First-principles data

Calculations on TiNi2Cu (Pmmn) (r2SCAN structure, axes a < c < b) with PBEsol + Boltzmann transport with a constant relaxation time (remark: the same calculation in r2SCAN missed its lab check on Hall coefficients for a constant mean free path; so anisotropic that a polycrystal's value can lie far from the mean) yield an ordinary Hall coefficient for B ∥ a and ωcτ ≪ 1 at 295 K (RH < 0 for electrons) of 3.87 ×10⁻¹⁰ m³/C, a normal Hall coefficient at 295 K (low field along b, negative for n-type conduction) of -0.193 ×10⁻¹⁰ m³/C, a weak-field ordinary Hall constant at 295 K for a c-axis field (positive if hole-like) of 0.701 ×10⁻¹⁰ m³/C and an ordinary Hall effect (OHE) coefficient averaged over orientations at 295 K (weak field, negative for electrons) of 1.46 ×10⁻¹⁰ m³/C.
Calculations on a Mo interstitial (Mo_i) in diamond cubic Si (#227) (neutral) with PBEsol (partly with r2SCAN force constants) + T-matrix and Boltzmann transport (remark: the same calculation in r2SCAN missed its lab check; rough, as it's largely extrapolated to long waves; from a small supercell, whose images affect the defect strongly) yield a lattice part of the thermal conductivity at 300 K with 1 × 10²¹ defects per cm³ of 21.1 W/(m·K).
Calculations on the reaction Mg (adatom) + In (top layer) → Mg (top layer) + In (adatom) (an adatom's exchange into the top layer) on adsorbate-free InN(11-20) (1.40 nm² cell) with r2SCAN+rVV10 (remark: not checked against measurements) yield an E_rxn of -1.17 eV.
With transition-state theory on r2SCAN+rVV10, we obtain for H2 adsorbed on a full inhibitor layer of (diethylamino)trimethylsilane (bound by SiMe3(NEt2) + H* → SiC3H9* + C4H11N; 2.7 per nm²) on a-Al2O3 (7.2 OH/nm²) (1.11 nm² cell) (remark: this method missed its lab check on layers' densities and losses; one patch of a glass that a learned potential made; the slab has a lower form) a base-10 logarithm of the rate constant for desorption of the intact molecule in s⁻¹ at 350 °C of 13.1 and a base-10 logarithm of the rate constant for desorption of the intact molecule in s⁻¹ at 450 °C of 13.0.